Computed values

uncovered (100) face of Si0.5Ge0.5, reconstructed into asymmetric dimers with primitive (2×2) periodicity, Ru atom (bonded to H and 6 C, and to 2 Si and Ge of the surface) of intact adsorbed Ru(EtCp)2, coverage 0.82 per nm² by r2SCAN+rVV10 (remark: one random arrangement of the alloy; partly dissociated, with a bond stretched by over 18%) => z − z(top heavy atom of the adsorbate-free surface) 0.9 Å
(0001) surface of β-Si3N4 with OH and NH coverages of 6.0 and 6.0 nm⁻², N atom (in C11H24HfN3; bonded to 2 C and Hf; N-C 1.45 Å, N-Hf 2.03 Å) of reacted HfCp(NMe2)3 (turned into C11H24HfN3 (with H from the slab, on O)), coverage 0.67 per nm² by r2SCAN+rVV10 (remark: the surface is metastable, as it has a lower form; other products may be lower) => z − z(top heavy atom of the adsorbate-free surface) 1.9 Å